orthorhombic ScSi (scandium monosilicide) [#63], (130) surface, outer planes as cut: Sc/Si/Si/Sc at depths of 0.0/0.4/1.7/2.1 Å, axes: 4.0 × 9.9 × 3.7 Å | r2SCAN+rVV10//rev-vdW-DF2 (remark: not checked against measurements) | surface energy per unit area 2.48 J m-2
pristine GaAs (110) facet, C atom (bonded to 3 H and Si; one of 3 alike) of intact adsorbed SiMe3(NMe2), adsorbate coverage of 0.74 per nm² | PBEsol ΔSCF on r2SCAN+rVV10 geometries (remark: its lab check passed, but had no case like this) | C 1s BE (vs. E_vac of the adsorbate-free surface, one-point calibration to experiment) 289.58 eV
α-quartz SiO2(0001) with 9.7 geminal silanols per nm², then modified (added HF: 0.7 per nm²), recoil ejection of F from the surface, T = 0 K, cell area A = 1.44 nm², outward recoil ⊥ surface, F bound to 1 surface Si, height −2.44 Å relative to the topmost atom | r²SCAN (remark: not checked against measurements) | frozen-geometry removal energy E_rem of neutral F 7.09 eV
aqueous cleavage of the Sn-O bond of Sn(OH)3-OGa(OH)2(H2O) (a cluster model of an oxide of In, Ga, Zn or Sn, such as IGZO or ITO) by H2O2 (keeping its O-O bond), microsolvated by 3 extra waters, 1 mol/L etchant, metal binds the entering ligand first | PBE0-D3(BJ)/SMD//B3LYP-D4 (remark: this method missed its lab check; the change with temperature is unreliable; the metal has fewer neighbors than in many solids, so may react far more easily than its film; the metal may hold too few waters; ωB97M-V's barriers on metals are below measured ones; forms with a further bridge, which can be much lower, were left out) | log10 of the Eyring rate constant per bond (s⁻¹) at 80 °C and 1 M etchant 6.0